Calculated properties

According to r2SCAN+rVV10, the reaction Hf(NMe2)4 → Hf(NMe2)3* + NMe2* (Hf(NMe2)4 = tetrakis(dimethylamido)hafnium) at a full inhibitor layer of 1,2,4-triazole (bound by triazole → C2H3N3*; 3.8 per nm²) on bare Ru(0001) surface (1.57 nm² cell) (remark: an unconfirmed saddle; the inhibitors move aside, over an unknown barrier) has a partial charge of the reacting Ru atom at the transition state from Bader analysis of 0.20 e, a partial charge of the reacting Hf atom at the transition state from Bader analysis of 2.48 e and a partial charge of the reacting N atom at the transition state from Bader analysis of -1.10 e.